First-principles data

Compound & Space group & Functional & Result \\
\hline
C₄H₁₂AlLi & No. 14 & r²SCAN+rVV10 & average QTAIM atomic volume of Li 3.4 Å^3; average QTAIM atomic volume of Al 4.8 Å^3; average QTAIM atomic volume of C 15.3 Å^3; average QTAIM atomic volume of H 7.3 Å^3 \\
Mg₄RhPt₃ & No. 123 & r2SCAN meta-GGA & average QTAIM atomic volume of Mg 5.0 Å^3; average QTAIM atomic volume of Rh 24.1 Å^3; average QTAIM atomic volume of Pt 25.8 Å^3 \\
Li₄P₂O₈·4H₂O & No. 14 & r2SCAN meta-GGA & average QTAIM atomic volume of Li 3.1 Å^3; average QTAIM atomic volume of H 2.0 Å^3; average QTAIM atomic volume of P 2.9 Å^3; average QTAIM atomic volume of O 17.1 Å^3 \\
Sc₄Pd₅Au & No. 12 & r2SCAN meta-GGA & average QTAIM atomic volume of Sc 10.5 Å^3; average QTAIM atomic volume of Pd 21.7 Å^3; average QTAIM atomic volume of Au 23.5 Å^3 \\
La₂YSi₂ & No. 127 & r2SCAN meta-GGA & average QTAIM atomic volume of La 25.6 Å^3; average QTAIM atomic volume of Y 24.0 Å^3; average QTAIM atomic volume of Si 30.1 Å^3 \\
PuBrCl₃ & No. 63 & r²SCAN+rVV10 & average QTAIM atomic volume of Pu 18.7 Å^3; average QTAIM atomic volume of Br 38.1 Å^3; average QTAIM atomic volume of Cl 31.2 Å^3 \\
C₂₄H₂₀N₄ & No. 121 & r²SCAN+rVV10 & average QTAIM atomic volume of C 10.0 Å^3; average QTAIM atomic volume of H 6.3 Å^3; average QTAIM atomic volume of N 11.8 Å^3 \\
RhAl₆ & No. 63 & r2SCAN meta-GGA & average QTAIM atomic volume of Rh 35.2 Å^3; average QTAIM atomic volume of Al 12.3 Å^3 \\
GaNbS2 & P-6m2 & r2SCAN meta-GGA & average QTAIM atomic volume of Ga 19.3 Å^3; average QTAIM atomic volume of Nb 13.3 Å^3; average QTAIM atomic volume of S 20.7 Å^3 \\
LaCuO3 & Pbcm & r2SCAN meta-GGA & average QTAIM atomic volume of La 17.8 Å^3; average QTAIM atomic volume of Cu 11.6 Å^3; average QTAIM atomic volume of O 13.4 Å^3 \\
Sr2Ag3AuSn4 & P-4m2 & r2SCAN meta-GGA & average QTAIM atomic volume of Sr 20.9 Å^3; average QTAIM atomic volume of Ag 24.8 Å^3; average QTAIM atomic volume of Au 27.6 Å^3; average QTAIM atomic volume of Sn 27.6 Å^3 \\
MnSbO₂(PO₄) & No. 60 & r²SCAN+U & average QTAIM atomic volume of Mn 10.3 Å^3; average QTAIM atomic volume of Sb 8.8 Å^3; average QTAIM atomic volume of P 2.7 Å^3; average QTAIM atomic volume of O 12.5 Å^3 \\
ZrNbAs & No. 62 & r2SCAN meta-GGA & average QTAIM atomic volume of Zr 15.5 Å^3; average QTAIM atomic volume of Nb 17.7 Å^3; average QTAIM atomic volume of As 21.6 Å^3 \\
Fe₂SbTe₃ & No. 6 & r2SCAN meta-GGA & average QTAIM atomic volume of Fe 12.5 Å^3; average QTAIM atomic volume of Sb 24.6 Å^3; average QTAIM atomic volume of Te 26.3 Å^3 \\
CeInSn₂Br₈ & No. 10 & r²SCAN+U & average QTAIM atomic volume of Ce 21.4 Å^3; average QTAIM atomic volume of In 30.9 Å^3; average QTAIM atomic volume of Sn 24.8 Å^3; average QTAIM atomic volume of Br 41.9 Å^3 \\
Ba₂Cu₂FeO₆ & No. 12 & r²SCAN+U & average QTAIM atomic volume of Ba 22.5 Å^3; average QTAIM atomic volume of Cu 11.2 Å^3; average QTAIM atomic volume of Fe 7.1 Å^3; average QTAIM atomic volume of O 13.1 Å^3 \\
Mo₂Co₃Rh₃ & No. 38 & r2SCAN meta-GGA & average QTAIM atomic volume of Mo 13.0 Å^3; average QTAIM atomic volume of Co 11.3 Å^3; average QTAIM atomic volume of Rh 14.7 Å^3 \\
Ti₂CrNi₉ & No. 123 & r2SCAN meta-GGA & average QTAIM atomic volume of Ti 8.8 Å^3; average QTAIM atomic volume of Cr 9.8 Å^3; average QTAIM atomic volume of Ni 12.0 Å^3 \\
Pd₃PtGe₄ & No. 6 & r2SCAN meta-GGA & average QTAIM atomic volume of Pd 16.9 Å^3; average QTAIM atomic volume of Pt 19.6 Å^3; average QTAIM atomic volume of Ge 14.9 Å^3 \\
KNaCeSe3 & P21/m & r²SCAN+rVV10 & average QTAIM atomic volume of K 20.8 Å^3; average QTAIM atomic volume of Na 10.1 Å^3; average QTAIM atomic volume of Ce 19.9 Å^3; average QTAIM atomic volume of Se 39.8 Å^3 \\
ordered RhSb₀.₅As₀.₅ & No. 31 & r2SCAN meta-GGA & average QTAIM atomic volume of Rh 16.5 Å^3; average QTAIM atomic volume of Sb 18.9 Å^3; average QTAIM atomic volume of As 16.5 Å^3 \\
Sr2MnPt7P3 & I-4m2 & r2SCAN meta-GGA & average QTAIM atomic volume of Sr 15.8 Å^3; average QTAIM atomic volume of Mn 10.3 Å^3; average QTAIM atomic volume of Pt 20.0 Å^3; average QTAIM atomic volume of P 15.1 Å^3 \\
ScMgZr2 & P4/mmm & r2SCAN meta-GGA & average QTAIM atomic volume of Sc 14.2 Å^3; average QTAIM atomic volume of Mg 9.5 Å^3; average QTAIM atomic volume of Zr 34.1 Å^3 \\
La₂WMoC₃ & No. 8 & r2SCAN meta-GGA & average QTAIM atomic volume of La 20.9 Å^3; average QTAIM atomic volume of W 17.0 Å^3; average QTAIM atomic volume of Mo 16.4 Å^3; average QTAIM atomic volume of C 13.5 Å^3 \\